1. NbV2Se4Te2 (P3m1), no spin: MS-B86bl (remark: doubtful: it includes the strain energy of another functional's geometry) energy relative to the ferromagnetically initialized configuration 208.4 meV per V atom
2. V$_3$Se$_2$Te$_4$ (P3m1), no spin: DFT (LDA) (remark: doubtful: it includes the strain energy of another functional's geometry) energy relative to the ferromagnetically initialized configuration -34.03 meV per V atom
3. VBr$_3$ (C2/m), spins alternating (100) planes: PBEsol+SOC (remark: doubtful: it includes the strain energy of another functional's geometry) energy relative to the ferromagnetically initialized configuration 72.39 meV per V atom
4. TaNbV2O6 (R3), no spin: BLYP (remark: doubtful: it includes the strain energy of another functional's geometry) energy relative to the ferromagnetically initialized configuration 464.4 meV per V atom
5. V3Se4Te2 (P3m1), spins alternating (11-20) planes: r2SCAN+D3(BJ) (remark: doubtful: it includes the strain energy of another functional's geometry) energy relative to the ferromagnetically initialized configuration 69.35 meV per V atom
6. PtV$_2$Se$_6$ (C2/m), no spin: OFR2 (remark: doubtful: it includes the strain energy of another functional's geometry) energy relative to the ferromagnetically initialized configuration 111.1 meV per V atom
7. VPt$_2$S$_2$Se$_4$ (P$\bar{3}$m1), spins alternating (0001) planes: DFT (LDA) (remark: doubtful: it includes the strain energy of another functional's geometry) energy relative to the ferromagnetically initialized configuration -0.41 meV per V atom
8. pyrochlore Lu$_2$V$_2$O$_7$, no spin: WC (remark: doubtful: it includes the strain energy of another functional's geometry) energy relative to the ferromagnetically initialized configuration 183.4 meV per V atom
9. In2VF6 (C2/m), spins alternating (001) planes: BEEF-vdW (remark: doubtful: it includes the strain energy of another functional's geometry) energy relative to the ferromagnetically initialized configuration -2.37 meV per V atom
10. VPt$_3$Se$_4$Te$_4$ (P3m1), no spin: DFT (LDA) (remark: doubtful: it includes the strain energy of another functional's geometry) energy relative to the ferromagnetically initialized configuration 102.8 meV per V atom
11. VSe$_2$ (P$\bar{3}$m1), spins alternating (10-10) planes: MS-PBEl (remark: doubtful: it includes the strain energy of another functional's geometry) energy relative to the ferromagnetically initialized configuration 21.13 meV per V atom
12. VF4 (P21/c), no spin: DFT-r2SCAN (remark: doubtful: it includes the strain energy of another functional's geometry) energy relative to the ferromagnetically initialized configuration 515.1 meV per V atom
13. VPtS$_3$Se (P3m1), no spin: TM (remark: doubtful: it includes the strain energy of another functional's geometry) energy relative to the ferromagnetically initialized configuration 125.0 meV per V atom
14. ordered VSe$_{1.75}$S$_{0.25}$ (P3m1), no spin: optB88-vdW (remark: doubtful: it includes the strain energy of another functional's geometry) energy relative to the ferromagnetically initialized configuration 19.46 meV per V atom
15. Ta5VPt2 (P-4m2), no spin: DFT (LDA) (remark: doubtful: it includes the strain energy of another functional's geometry) energy relative to the ferromagnetically initialized configuration -1.82 meV per V atom
16. K2VBr6 (Fm-3m), spins alternating (001) planes: mBEEF (remark: doubtful: it includes the strain energy of another functional's geometry) energy relative to the ferromagnetically initialized configuration -197.6 meV per V atom